At the r²SCAN level, MnIn₂ (P4/mmm, no. 123) shows a computed band gap of 0.00 eV.